First-principles data

Within r2SCAN+rVV10, hexafluoroacetylacetone (enol) adsorbed on Si(100)-(2×1), with one Cl on each dimer atom (molecular adsorption, coverage 0.85 nm⁻²) (remark: not checked against measurements) is found to have an E_ads (negative for stable adsorption) of -0.42 eV.
Within RPBE-D3//r2SCAN+rVV10, SiH3Cl on amorphous SiO2 with 4.1 OH/nm² (molecular adsorption, coverage 0.69 nm⁻²) (remark: the same calculation in r2SCAN+rVV10 missed its lab check; one small patch, and a learned potential made the glass; the surface is metastable, as it has a lower form) is found to have an E_ads (negative for stable adsorption) of -0.54 eV.
AlCl3 on fluorinated monoclinic HfO2(-111) with 18.3 F/nm² (molecular adsorption, coverage 0.76 nm⁻²) was studied in RPA+rSE@PBEsol//r2SCAN+rVV10 (remark: not checked against measurements; counts from the monomer, though the vapour can be largely dimers; the surface is metastable, as it has a lower form; a bond of the surface opens), where its E_ads (negative for stable adsorption) equals -1.44 eV.
Within optB88-vdW//rev-vdW-DF2, SiH3I adsorbed on the Si-terminated TaSi2(10-12) surface (remark: the same calculation in rev-vdW-DF2 missed its lab check) is found to have an adsorption energy (negative values indicate binding) of -0.44 eV and a ΔE_f (vs. SiH4(g), HI(g), H2(g)) of -1.11 eV.
Within r2SCAN+rVV10, SF6 adsorbed on Ru(0001), with a full layer of H in fcc hollows (coverage 0.99 per nm², intact) (remark: not checked against measurements) is found to have an E_ads (negative for stable adsorption) of -0.27 eV.
Within rev-vdW-DF2//r2SCAN+rVV10, TiF4 adsorbed on fluorinated α-Al2O3(0001), with 15.3 bridging F per nm² (coverage 0.73 per nm², intact) (remark: not checked against measurements) is found to have an E_ads (negative for stable adsorption) of -0.18 eV.
Within RPBE//rev-vdW-DF2, MoO2I2 on Mo(110) with 10.7 preadsorbed O atoms per nm² (A = 1.12 nm²) (remark: the same calculation in rev-vdW-DF2 missed its lab check on clean surfaces; the layer rearranges into a higher form than its reference, and a lower one may exist; it may split as it lands; the layer has a lower arrangement that the search missed) is found to have an adsorption energy (negative values indicate binding) of -0.94 eV and a change in adsorbate binding energy from the clean surface (positive = weakened, negative = strengthened) of 3.07 eV.
cyclo[CH2CH2CH2CH2CH2CH2CHCH] adsorbed on Ir(211) was studied in RPBE//rev-vdW-DF2 (remark: the same calculation in rev-vdW-DF2 missed its lab check), where its adsorption energy (negative values indicate binding) equals -1.12 eV and its E_f (vs. CH4(g), H2(g)) equals 6.94 eV.
CH2CHCHCHCCH adsorbed on Al-terminated theta-CuAl2(001) was studied in RPBE//rev-vdW-DF2 (remark: the same calculation in rev-vdW-DF2 missed its lab check), where its adsorption energy (negative values indicate binding) equals -1.89 eV and its E_f (vs. CH4(g), H2(g)) equals 7.82 eV.
Within rev-vdW-DF2//r2SCAN+rVV10, the Cl adatom on hydroxylated monoclinic ZrO2(001) with 7.5 bridging OH per nm² (θ = 0.93 nm⁻²) (remark: not checked against measurements) is found to have an E_ads (negative for stable adsorption) of -1.31 eV and an E_ads (vs. ½ Cl2) of 0.10 eV.
Hf(NEt2)4 adsorbed on amorphous Si3N4 with 4.3 NH2 and 4.3 NH per nm² (molecular adsorption, coverage 0.43 nm⁻²) was studied in ωB97M-V//r2SCAN+rVV10 (remark: not checked against measurements; one small patch, and a learned potential made the glass; the surface is metastable, as it has a lower form), where its E_ads (negative for stable adsorption) equals -1.28 eV.